At the DFT-r2SCAN level, rhombohedral Ti2VC2 (titanium vanadium carbide) [R-3m] (no spin) shows a V/N of 11.4 Å3/atom.

At the DFT-r2SCAN level, Heusler Fe2MnSi shows a formation energy E_f of the most favorable swap defect between two different elements of -0.07 eV.

At the DFT-r2SCAN level, triclinic Ag16Zn8Si7O28(AsO4) [P1] shows a G of 17 GPa and an elastic modulus (E) of 47 GPa.

At the r²SCAN+rVV10 level, CaNi3RhC [P6/mmm] shows a calculated Eg of 0.00 eV.

At the r²SCAN+U level, rhombohedral Ni2FeSbO6 [R3] shows a bulk modulus of 195 GPa.

According to r²SCAN+rVV10, triclinic CoSn3Ge8Te12 [P1] has a formation energy per atom of -0.05 eV/atom.

According to DFT-r2SCAN, BeAl2O4 [Pnma] has a surface oxygen vacancy formation energy of 5.27 eV.

At the r²SCAN+rVV10 level, the (001) facet of tetragonal PbSnF4 (remark: the crystal distorts in a learned potential) shows an electron affinity at the semilocal level of 2.34 eV and a semilocal ionisation potential IP = E_vac − EV of 5.96 eV.